We ran r2SCAN on a sheet of WMoReS6 (+2.4% uniaxial strain in its plane, at right angles to a shortest lattice vector, other dimensions held) and found that its work function φ is 4.49 eV.

We ran HSE06@PBE on SnO₂ [No. 5] and found that its theoretical E_g^dir is 3.854 eV. Experimentally, SnO2 (rutile, P42/mnm) has a band gap of 3.5 eV.